formula, space group, functional, formation energy [eV/atom]
K2Cd(SeO4)2·2H2O, P-1, r²SCAN+rVV10, -1.27
Rb2HfSe3, C2/c, r²SCAN+rVV10, -1.57
A15 Mo3Pt, Pm-3n, DFT-r2SCAN, -0.10
NaSb7Te2, R-3m, r²SCAN+rVV10, -0.12
SrPtZn, Pnma, DFT-r2SCAN, -0.77
K3PtAu2, Cmcm, r²SCAN+rVV10, -0.13
Hf4ZnSi, P4/mcc, DFT (LDA), -0.45
KLiHfTe3, P21/m, DFT-r2SCAN, -1.15